First-principles data

- compressively strained SiO2/Si(001) (1.5% biaxial), Si atom (bonded to 4 Si at 2.34 to 2.58 Å; 2.1 Å from the defect's centre; 6.3 Å into the Si from the interface) at a Si vacancy (charge -1; spin moment 1 μB; 7.7 Å into the Si from the interface) in a stack: PBEsol ΔSCF on HSE06 geometries (remark: atoms' shifts narrowly missed their lab check; one small model of the interface; the frozen core made Si's shifts 12% too large in test molecules) final-state relaxation part of the Si 2p chemical shift vs. the average line inside defect-free silicon -0.16 eV